Calculated properties

crystal  space group  case  theory  calculated band gap of the bands used [eV]
Ga3CuP2Se2  #115  temperature: 600, carriers: holes, doping: 19  r2SCAN's bands with HSE06's correction to the gap (without spin-orbit coupling)  1.57